Computed values

We ran HSE06 on the (10-10) surface of RbLi2SbBr6 (R-3) (7.9 Å film) and found that its ionization potential is 6.84 eV.

When the (010) monoclinic BeHg₅Te₆ surface (Cm) (thickness t = 6.7 Å) is calculated with HSE06, the ionization potential is 5.45 eV.

When the (010) monoclinic AgBi₂O₃F surface (P2₁/m) (thickness t = 7.1 Å) is calculated with r2SCAN, the ionization potential is 5.16 eV.

We ran BEEF-vdW on a two-dimensional (2D) nanosheet of monoclinic ScClI₂ (C2/m) (2-layer stack) and found that its ionization potential is 6.56 eV.

We ran HSE06 on the (100) tetragonal AlB₂N₂P surface (I-4m2) (thickness t = 5.9 Å) (remark: doubtful: the cells may differ in a second way, such as a distortion that only some of them made, so their differences needn't come from the stated change) and found that its ionization potential is 5.22 eV.

We ran r2SCAN+D3(BJ)-ATM on the (100) tetragonal Be₃ZnO₄ surface (I-42m) (thickness t = 8.0 Å) and found that its ionization potential is 7.01 eV.

When the (100) surface of Rb2AgBiCl6 (I4/m) (11.0 Å film) is calculated with PBEsol, the ionization potential is 5.67 eV.

We ran r2SCAN on the (11-20) rhombohedral Na₄CdAs₂ surface (R-3m) (thickness t = 10.2 Å) and found that its ionization potential is 3.72 eV.

When the (10-10) trigonal BaMg₂FeH₈ surface (P-3m1) (thickness t = 11.7 Å) is calculated with HSE06, the ionization potential is 5.17 eV.

When the (11-20) rhombohedral ordered Mg₀.₅Hg₀.₅I surface (R-3m) (thickness t = 6.1 Å) is calculated with LDA, the ionization potential is 6.15 eV.

We ran r2SCAN+rVV10 on a two-dimensional (2D) nanosheet of monoclinic ordered GaSe₀.₅S₀.₅ (Pm) (1 monolayer) and found that its ionization potential is 6.24 eV.

We ran HLE16 on the (110) monoclinic K₃BAs₂ surface (C2/c) (thickness t = 12.6 Å) and found that its ionization potential is 3.44 eV.